Simulation summary

Within r2SCAN + spin-orbit coupling, Ni2FeSe4 (C2/m) is found to have a Ni orbital moment for magnetization along [1 0 −0.18] of 0.051 μ_B, a Fe orbital moment for magnetization along [1 0 −0.18] of 0.086 μ_B and a Fe orbital magnetic moment (spin quantization axis along b) of 0.075 μ_B.